[RPBE] supported Pd_4 cluster on θ-TaN(0001) terminated by a complete NH layer at the next N positions, lowest-energy isomer identified, without surface reaction (remark: the same calculation in r2SCAN+rVV10 missed its lab check; a lower flat form between the capping groups may have been missed; a cluster changed between flat and heaped in this method; an idealized termination): binding energy per atom relative to isolated adatoms (positive = bound) = 1.20 eV, single-atom removal energy, referenced to an isolated adatom on the surface = 2.09 eV, average binding energy per atom of the supported cluster, free-atom reference (positive = bound) = 1.54 eV